Computed values

formula  space group  system  functional  remark  result
amorphous gallium zinc oxide with an atomic Ga:Zn ratio of 5:1  -  Ga atom (bonded to 5 O; 3.54 Å from the defect) at an O vacancy holding one H (charge +1; as H on metal; the missing O was bonded to 2 Ga and 1 Zn; nearest metals Ga at 1.6 Å, Zn at 2.3 Å, Ga at 2.8 Å, Ga at 2.8 Å and Ga at 3.2 Å)  r2SCAN  such values missed their lab check; a learned potential made the glass  ⁷¹Ga C_Q -16.7 MHz; EFG tensor asymmetry 0.77
S diffusion in the Σ9 symmetric tilt grain boundary of fcc Rh with (221) boundary plane and [1-10] tilt axis  -  -  RPBE  the same calculation in r2SCAN missed its lab check  diffusion barrier of the S_RhV_Rh pair along [1-10] 0.86 eV; diffusion barrier of the S_RhV_Rh pair along [11-4] 1.30 eV; diffusion barrier of the S interstitial or interstitialcy along [1-10] 0.66 eV
bcc Mo Σ5 (210)[001] symmetrical tilt grain boundary with Sb impurity  -  Γ = 1/0.89 atoms/nm²  RPBE  only its sign in r2SCAN was checked against measurements  Rice-Wang embrittlement energy per solute atom, signed negative for embrittlers and positive for cohesion enhancers, solute at its lowest-energy site on either fracture surface -2.70 eV
amorphous-phase In2O3  -  O atom (bonded to 4 In; 2.83 Å from the defect) at an O vacancy holding one H (charge +1; as H on metal; the missing O was bonded to 4 In; nearest metals In at 2.1 Å, In at 2.1 Å, In at 2.4 Å, In at 2.5 Å and In at 3.5 Å)  HSE06 on r²SCAN geometries  such values missed their lab check; a learned potential made the glass  ¹⁷O quadrupolar coupling constant C_Q 1.39 MHz
In-Ga-Zn oxide (amorphous, 3:2:1 metal atomic ratio)  -  In atom (bonded to 5 O; 2.78 Å from the defect) at interstitial H (charge -1; as H on metal; nearest metals Ga at 1.6 Å, In at 2.3 Å, Zn at 2.7 Å, In at 2.8 Å and In at 3.3 Å)  r2SCAN  such values missed their lab check, which had only other elements; a learned potential made the glass; usually not the lowest form at this charge  ¹¹⁵In NQCC (C_Q) 186 MHz; EFG tensor asymmetry 0.32
HF/a-HfO2 at 0.8 HF adsorbed per nm², with 6.7 OH per nm² before adsorption  -  cell area 1.20 nm²  RPBE//r²SCAN+rVV10  a rebuilt layer, which a real surface needn't reach; one patch of a glass that a learned potential made  surface-modification-induced change in vacuum level relative to the electrostatic potential at the slab center 0.08 eV
monoclinic ZrO2  -  vacancy–gallium defect pair (V_O–Ga_Zr), charge 0, spin 1/2, on the O site with 3 Zr at a mean 2.09 Å, about C1 symmetry, nucleus: O with 1 Ga at 2.01 Å and 2 Zr at 2.04 to 2.07 Å, 3.67 Å from the atom with the most spin  HSE06  this charge is never the stable one  principal component of A(¹⁷O) with the smallest absolute value -17.0 MHz; principal component of A(¹⁷O) with the second-largest magnitude -17.3 MHz; oxygen-17 hyperfine interaction tensor eigenvalue farthest from zero -27.9 MHz; core contribution to the ¹⁷O Fermi contact term 2.48 MHz
α-cristobalite SiO2(101) with 4.9 single silanols per nm²  -  reaction Ta-O-H* + GaMe3 → Ta-O-GaMe2* + CH4 (next cycle's ligand exchange; following O-H* + TaCl5 → O-TaCl4* + HCl and then O-TaCl4* + H2O → O-TaCl3(OH)* + HCl and then O-TaCl3(OH)* + H2O → O-TaCl2(OH)2* + HCl and then O-TaCl2(OH)2* + H2O → O-TaCl(OH)3* + HCl and then O-TaCl(OH)3* + H2O → O-Ta(OH)4* + HCl; the grafted Ta is bonded to one O and one OH of the surface), 1.63 nm² cell  r²SCAN+rVV10  not checked against measurements  reactant adsorption energy (negative if bound) -1.05 eV; energy of the separated products relative to the separated reactants for the best site identified -1.95 eV
gaseous Mo2F8S2, the dimer of MoSF4  -  from the crystal with space group Pca21, 24 formula units per primitive cell  rev-vdW-DF2  -  dipole moment 0.00 D
amorphous indium zinc oxide with an atomic In:Zn ratio of 1:2  -  O atom (bonded to 1 In and 3 Zn; 2.95 Å from the defect) at an O vacancy (charge 0; the missing O was bonded to 1 In and 3 Zn; nearest metals Zn at 1.5 Å, Zn at 1.7 Å, Zn at 1.8 Å, In at 2.8 Å and In at 2.9 Å)  LAK on r²SCAN geometries  such values missed their lab check; a learned potential made the glass  ¹⁷O quadrupolar coupling constant C_Q 1.16 MHz
bare anatase TiO2(101)  -  C atom (bonded to 3 F and C) of intact adsorbed CF3COOH, coverage 0.86 per nm²  r²SCAN+rVV10  -  smallest bonded C–F distance 1.33 Å; longest C–F bond 1.34 Å; C–C bond length 1.55 Å; vertical distance above the highest heavy atom of the adsorbate-free surface 2.8 Å
vitreous CaMgSi2O6  -  reaction Mg-O + NH3 → Mg-NH2 + H-O of one molecule with one Mg-O bond, at one 1.97 Å bond picked for a low product, with the attacked Mg bonded to 4 O, and the leaving O to 1 Si and 2 Mg at angles of 112° and 125° to the bond, in the product  r²SCAN+rVV10  a learned potential made the glass; other bonds change too; the attacked bond doesn't fully break  r(Mg_attacked–O_leaving) 2.05 Å; r(Mg_attacked–N_molecule) 2.11 Å; separation of the migrating hydrogen from the molecule-derived nitrogen 3.70 Å; interatomic distance between the departing O and the migrating H 0.98 Å
(0001) face of beta-Si3N4 carrying 6.0 NH2 and 6.0 NH groups per square nanometer  -  etch step (*N)2(*NH)SiBr + H2O(g) → (*N)2(*NH)Si(OH) + HBr(g) (H2O replacing Br), in-plane cell area of 1.50 nm²  RPBE//r²SCAN+rVV10  not checked against measurements; a better way to the gas may need less  desorption energy of the gas-phase product 0.09 eV
HF2⁻-mediated Si–N bond breaking in the SiF3-NHSiH3 cluster model of silicon nitride in water  -  6 additional explicit water molecules, 1 M etchant, associative mechanism  ωB97M-V/SMD//B3LYP-D4  this method missed its lab check  electronic energy of the entrance-channel complex relative to the separated-reactant asymptote -10.4 kJ mol⁻¹; electronic energy of the first intermediate (adduct) relative to the separated reactants -55.6 kJ mol⁻¹; ΔE(TS2, 4 H transfers) relative to separated reactants -44.7 kJ mol⁻¹; electronic energy of the addition intermediate Int2 relative to the separated-reactant asymptote -63.1 kJ mol⁻¹; electronic energy change from the separate reactants to transition state 3 (2 hydrogen transfers) -32.9 kJ mol⁻¹; electronic energy of INT3 (adduct) relative to the separated reactants -63.7 kJ mol⁻¹
diamond cubic Si  Fd-3m  Pt on Si's site next to Se on Si's site, charge +1, spin 1/2, about C1 symmetry, nucleus: Si with 4 Si at 2.35 to 2.38 Å, 3.85 Å from the atom with the most spin  r²SCAN on HSE06 geometries  sensitive to the k-mesh; rough, as it's sensitive to the k-mesh; the isotropic part lacks core polarization  ²⁹Si Fermi contact term -35.4 MHz; A_dip(²⁹Si) (A∥ = A_iso + 2A_dip) -4.35 MHz
monoclinic Ga2O3  -  gallium-site gold (Au_Ga), Ga site, CN = 6 (O), d_avg = 2.00 Å, M = 0 μB (q = 0), 1 μB (q = -1)  DD-r²SCAN  -  mass-weighted lattice relaxation ΔQ between the 0 and -1 charge states 2.53 amu^½ Å; largest shift in atomic position between the relaxed 0 and -1 charge states 0.22 Å
O_i near the m-HfO2(001)/a-SiO2 interface  -  2.1 Å into the monoclinic HfO2 from interface 1, bonded to 1 O at charge +2, bonded to 1 Hf + 2 Si at charge -2  r2SCAN  one site in one model; includes a wider rearrangement of the stack; the defect moves or rebonds away from this site; not converged with the cell's size; its depth differs with its charge; the same calculation in HSE06 missed its lab check  CTL (+2/0) relative to the m-HfO2 VBM 0.92 eV
In on Si's site near the interface of amorphous SiO2 on amorphous InGaZnO4 (model 2)  -  4-coordinated site (all O) in amorphous SiO2, 5.7 Å away from interface 1  TASK  one site in one model; shallow levels aren't counted  only stable charge state within the gap of amorphous InGaZnO4 -1 e
In-Ga-Zn oxide (amorphous, 2:1:3 metal atomic ratio)  -  O atom (bonded to 1 In and 3 Zn; to 1 In and 2 Zn without the defect; 3.00 Å from the defect) at an O vacancy holding two H (charge 0; as two H on metals; the missing O was bonded to 1 Ga and 3 Zn; nearest metals Zn at 1.9 Å, Zn at 2.0 Å, Zn at 2.5 Å, Ga at 3.2 Å and Zn at 3.3 Å)  r2SCAN  not checked against measurements; a learned potential made the glass; with the core hole its sign may differ  O 1s binding energy shift in the initial-state approximation, relative to the O mean in the pristine film 0.01 eV; O 1s binding energy shift without final-state effects, relative to the same atom in the absence of the defect 0.20 eV
near-interface Si vacancy, HfO2/SiO2 on (001) Si0.75Ge0.25 strained to the Si lattice  -  distance 1.6 Å into Si0.75Ge0.25 from interface 4, (001) lower face of Si0.75Ge0.25 meeting SiO2, site coordinated by 4 Si  TASK  one site in one model; includes a wider rearrangement of the stack; not converged with the cell's size; the same calculation in HSE06 missed its lab check  Hubbard U of the defect level, U_eff, with q = -1 as the middle charge state 0.55 eV
N replacing O, plus added H, near the interface of an amorphous Al2O3 layer on amorphous InGaZn4O7  -  d_int = 2.2 Å (in a-InGaZn4O7, from interface #1)  HSE06  one site in one model; includes a wider rearrangement of the stack; the passivant doesn't stay bonded at the defect; an unsure charge correction; its depth differs with its charge; not checked against measurements  binding energy of H relative to a free H atom (positive if bound), Fermi level at the VBM of amorphous InGaZn4O7 4.77 eV
the reaction AlH(acac)* → AlH* + acac* on Al/Ru-terminated RuAl(110)  -  acac: acetylacetonate  RPBE//rev-vdW-DF2  this method puts whole depositions too far uphill  reaction energy at infinite separation of the adsorbed species 1.96 eV
amorphous form of HfOF2  -  reaction HfH3* + F* → Hf vacancy + HfH3F(g) at a top Hf atom (originally bonded to 6 F), cell area 1.39 nm²  RPBE//r²SCAN+rVV10  not checked against measurements; one site of one small amorphous model  ΔE_des of the etch product 1.90 eV
diamond-cubic Ge  Fd-3m  Au on Ge's site, at the measured lattice, charge 0, spin 1/2, about Cs symmetry, nucleus: Au with 4 Ge at 2.42 to 2.48 Å, part of the defect, 2.48 Å from the atom with the most spin  r²SCAN on HSE06 geometries  transition-metal guests' couplings missed their lab check; sensitive to the k-mesh; rough, as it's sensitive to the k-mesh; the orbital term is left out, and may be large  isotropic HFCC of gold-197 -29.0 MHz; ¹⁹⁷Au anisotropic hyperfine coupling b (A∥ = a + 2b) 12.3 MHz
HfZrO4  Pc  tantalum–aluminum defect pair (Ta_Hf–Al_Hf), polar orthorhombic phase, Hf and Zr in alternate (001) planes, charge +1, spin 1/2, about C1 symmetry, nucleus: O with 1 Al at 1.96 Å, 1 Hf at 2.05 Å and 1 Zr at 2.19 Å, 2.41 Å from the atom with the most spin  PBEsol on HSE06 geometries  -  Fermi contact hyperfine coupling a_iso of ¹⁷O -22.6 MHz; A_dip(¹⁷O) (A∥ = A_iso + 2A_dip) -33.1 MHz; ¹⁷O NQCC -2.51 MHz; integrated spin magnetization in the atom's Voronoi volume 0.213 electrons
intermediate in the aqueous cleavage of the Si-N bond of Si(NH2)2-NH in the ring Si(NH2)2NH(SiH2NH)3 (a cluster model of silicon nitride) by OH⁻  -  3 further explicit waters, etchant at 1 mol/L, associative path; at this point: adduct  B3LYP-D4/C-PCM  -  distance between the central Si and the leaving N 1.759 Å; new Si–O bond length 1.910 Å; new bond–leaving group bond angle 84 degrees
Au  -  vacancy-assisted diffusion of substitutional zinc on gold sites, path: the lowest for long-range travel  r2SCAN  a rival form or path lies close; the same calculation in PBEsol missed its lab check  volume of migration, defined as +∂Em/∂p 2.2 Å^3; dE_m/dε for in-plane biaxial strain, (111) plane (ε > 0 in tension, min. over orientations) -24 meV/%; biaxial strain sensitivity of the activation energy for migration, (111) plane, tension positive, signed maximum over orientations 12 meV/%; lower limit over orientations of the slope of hopping barrier versus tensile strain, uniaxial loading along [100] -34 meV/%; (∂Em/∂ε)_max over orientations, uniaxial stress along [100], tension positive 15 meV/%
amorphous In-Ga-Zn oxide (In:Ga:Zn = 3:1:2)  -  In atom (bonded to 5 O; 3.73 Å from the defect) at an O vacancy (charge +2; the missing O was bonded to 2 In and 1 Zn; nearest metals Zn at 2.2 Å, In at 2.6 Å, In at 2.6 Å, Zn at 2.9 Å and In at 3.1 Å)  LAK on r²SCAN geometries  such values missed their lab check, which had only other elements; a learned potential made the glass  ¹¹⁵In NQCC (C_Q) 98 MHz
amorphous SiOCN with 11% H (modelled as Si40O40N18C10H14)  -  reaction Si-C + HBr → Si-Br + H-C of one molecule with one Si-C bond, mean over 3 typical bonds  rev-vdW-DF2 on r²SCAN+rVV10 geometries  barely checked against measurements; the glass is a bond-switching model; probably about 0.2 eV too low, to judge by coupled cluster on molecules; many such bonds gave no path; at some sites a higher saddle may lie on the way  ΔE‡ (relative to the separated gas molecule and glass) 1.89 eV; E_act with respect to the molecule's most favorable state next to the bond 2.47 eV
amorphous form of HfF4  -  ligand transfer F* + TiCl4 → Cl* + TiFCl3, which hands Cl to a top Hf atom (originally bonded to 6 F), cell area 1.39 nm²  HSE06-D3(BJ)//r²SCAN+rVV10  not checked against measurements; one site of one small amorphous model  ΔE of the deepest bound state found vs. the separated reactants -0.98 eV; ΔE (most strongly bound state found → separated products) 0.93 eV
gaseous FeCl2  -  name: iron dichloride  G0W0@ωB97X-D3(BJ)//ωB97X-D3(BJ)  not checked against measurements  binding energy of occupied level 7, counted from the highest, with levels of like energy grouped 12.7 eV; binding energy of occupied level 8, counted from the highest, with levels of like energy grouped 13.3 eV; binding energy of occupied level 9, counted from the highest, with levels of like energy grouped 14.0 eV; binding energy of occupied level 10, counted from the highest, with levels of like energy grouped 14.4 eV; binding energy of occupied level 11, counted from the highest, with levels of like energy grouped 15.2 eV; binding energy of occupied level 12, counted from the highest, with levels of like energy grouped 15.7 eV
In-Ga-Zn oxide (amorphous, 4:1:1 metal atomic ratio)  -  Ga atom (neighbours O at 1.80, 1.83, 1.84 and 1.96 Å; nearest metal In at 3.06 Å; 2.61 Å from the defect) at an O vacancy (charge +2; the missing O was bonded to 2 In and 1 Ga; nearest metals In at 2.5 Å, Ga at 2.6 Å, In at 2.6 Å, In at 3.2 Å and In at 3.5 Å)  LAK ΔSCF on r²SCAN geometries  not checked against measurements; a learned potential made the glass; without the cell's charged background, about 0.2 eV higher per unit of positive charge  core-electron binding energy shift ΔCEBE of Ga 2p from the Ga mean in the defect-free film 0.35 eV